| formula | space group | system | method | remark | result | measured |
|---|---|---|---|---|---|---|
| NaH4N3C3O4 | P-1 | - | PBE+D3(BJ) | doubtful | hole eff. mass (directional harmonic avg.) 6.673 m0 | - |
| Ga3InSe3S | P3m1 | - | PBE+D3 | - | hole eff. mass (directional harmonic avg.) 0.242 m0 | - |
| AgTlTe | Pnma | - | TASK | doubtful | hole eff. mass (directional harmonic avg.) 0.571 m0 | - |
| W2InCuO8 | P2 | - | PBEsol | doubtful | hole eff. mass (directional harmonic avg.) 2.824 m0 | - |
| ScInO3 | R32 | - | LDA | doubtful | hole eff. mass (directional harmonic avg.) 1.348 m0 | - |
| PbHfO3 | Pbam | +1% uniaxial strain along [010] | PBE | doubtful | hole eff. mass (directional harmonic avg.) 0.703 m0 | - |
| Li2ZrWO6 | R3 | - | PBE | doubtful | hole eff. mass (directional harmonic avg.) 2.213 m0 | - |
| TiHfPb2O6 | R3m | - | PBE | - | hole eff. mass (directional harmonic avg.) 0.570 m0; energy per atom referenced to the Pmm2 structure 7.72 meV atom⁻¹ | - |
| VScCa2O6 | I4/m | (001) biaxial strain, ε = +2% | r²SCAN+rVV10 | doubtful | hole eff. mass (directional harmonic avg.) 2.141 m0 | - |
| LuYO3 | P3m1 | - | PBE | - | hole eff. mass (directional harmonic avg.) 0.838 m0; Hill-averaged shear modulus G_H 40.44 GPa; Young's modulus (Voigt–Reuss–Hill average) 111.1 GPa; c11 251.3 GPa; c12 144.3 GPa; c13 95.65 GPa | - |
| 27R-silicon carbide | - | (0001) biaxial strain, ε = +3% | LDA | - | hole eff. mass (directional harmonic avg.) 0.541 m0 | unstrained SiC (4H, P63mc): hole mass 1 m_e (300 K) |
| GaScY6N8 | C2/m | - | PBEsol | doubtful: the gap is so narrow that the bands may be inverted | hole eff. mass (directional harmonic avg.) 0.413 m0 | - |
| PbCu2O2 | C2/c | +3.38% shear, axes [001] and [010] | mBJ | doubtful | hole eff. mass (directional harmonic avg.) 2.358 m0 | - |
| Ca2TiSiO6 | P4/mmm | -0.5% uniaxial strain along [110] | LAK | doubtful | hole eff. mass (directional harmonic avg.) 1.139 m0 | - |
| SnSiC2 | P63mc | +4.5% shear strain between [1-100] and [0001] | PBEsol | - | hole eff. mass (directional harmonic avg.) 0.479 m0; energy relative to the unstrained structure 7.485 meV atom⁻¹; shearing stress 4.045 GPa | - |
| hafnium orthosilicate (HfSiO4) | Cmmm | pressurized to 3 GPa | PBEsol | - | hole eff. mass (directional harmonic avg.) 1.663 m0 | - |
| Pt3Ti3Ge2Si | I-4m2 | (001) biaxial strain, ε = +1.5% | PBE | - | hole eff. mass (directional harmonic avg.) 0.672 m0; energy relative to the unstrained structure 4.299 meV atom⁻¹; direction-averaged in-plane stress σ_ip (positive for tension) 2.679 GPa | - |
| potassium hydrogen fluoride (KHF2) | I4/mcm | uniaxial [100] strain of -0.75% | LDA | doubtful | hole eff. mass (directional harmonic avg.) 4.461 m0 | - |
| SrGeO3 | R32 | at 20 GPa | PBE | doubtful | hole eff. mass (directional harmonic avg.) 2.072 m0 | - |
| Al2BiScO6 | P-3m1 | - | mBJ | - | hole eff. mass (directional harmonic avg.) 1.753 m0 | - |
| SnPtSe4 | - | sheet, on the lattice of SnPtS4 | SCAN | - | hole eff. mass (directional harmonic avg.) 0.373 m0 | - |
| Zn2MgO3 | P3m1 | - | vdW-DF-C09 | - | hole eff. mass (directional harmonic avg.) 0.814 m0 | - |
| ZrHf3O8 | Pmm2 | with the lattice vectors of Hf3TiO8 | LDA | - | hole eff. mass (directional harmonic avg.) 1.162 m0 | - |
| Hf2LaNaO6 | P4/mmm | - | PBEsol | doubtful | hole eff. mass (directional harmonic avg.) 1.591 m0 | - |
| Na4K4SiGe3As8 | C2 | (001) biaxial strain, ε = -1.2% | PBEsol+D3 | - | hole eff. mass (directional harmonic avg.) 1.320 m0 | - |
| Mg4PbSiO8 | F-43m | - | PBEsol+U | doubtful | hole eff. mass (directional harmonic avg.) 3.438 m0 | - |
| CaPb2I6 | P3m1 | (0001) biaxial strain, ε = +1.5% | PBE+D3(BJ) | - | hole eff. mass (directional harmonic avg.) 0.853 m0; energy relative to the unstrained structure 1.523 meV atom⁻¹; direction-averaged in-plane stress σ_ip (positive for tension) 0.401 GPa | - |
| Al2YLaO6 | I-42m | pressurized to 1.5 GPa | PBE | doubtful | hole eff. mass (directional harmonic avg.) 1.102 m0 | - |
| AlGa2InAs4 | P-4m2 | uniaxial [100] strain of -3.6% | r2SCAN | - | hole eff. mass (directional harmonic avg.) 0.138 m0; energy relative to the unstrained structure 11.31 meV atom⁻¹; stress along the uniaxial loading direction (positive for tension) -4.227 GPa | - |
| Sr2ZrHfO6 | I4/m | - | PW91 | - | hole eff. mass (directional harmonic avg.) 2.333 m0 | - |
| PbTi2Ba3O9 | Amm2 | pressurized to 4 GPa | mBJ | doubtful | hole eff. mass (directional harmonic avg.) 1.775 m0 | - |
| Ru4GeSi3 | R3 | - | PBE | doubtful: the gap is so narrow that the bands may be inverted | hole eff. mass (directional harmonic avg.) 1.679 m0 | - |